Compound	System	Theory	Remark	Core-level Co 2p3/2 binding-energy shift (relative to the substrate's own line) [eV]	Initial-state part of the Co 2p3/2 shift (relative to the substrate's own line) [eV]	Final-state (screening) part of the Co 2p3/2 shift (relative to the substrate's own line) [eV]
bare Co(0001)	surface Co atom (bonded to 9 Co, and to W of the adsorbate; 0.2 Å below the adsorbate-free surface's top heavy atom) beside intact adsorbed WF6, coverage 1.19 per nm²	r²SCAN ΔSCF on r²SCAN+rVV10 geometries	its lab check passed, but had no case like this; partly dissociated, with a bond stretched by over 18%; about the mean of a spin-split line	0.06	0.07	-0.01